Calculated properties

Compound	System	Functional	Remark	Binding energy of SH at the defect relative to a free SH radical (positive if bound), same charge +2 before and after [eV]	Binding energy E_B relative to the SH radical in vacuum (electron chemical potential at the VBM of amorphous InGaZnO4, positive means bound) [eV]	Binding energy with respect to the gas-phase SH radical (positive when bound) for a Fermi level in the middle of the amorphous InGaZnO4 band gap [eV]
V_O + SH complex near the a-Al2O3/a-InGaZnO4 interface	d_int = 0.2 Å (in a-InGaZnO4, from interface #1)	HISS	one site in one model; a lower structure may be missing; the passivant doesn't stay bonded at the defect; not checked against measurements	0.99	5.39	2.43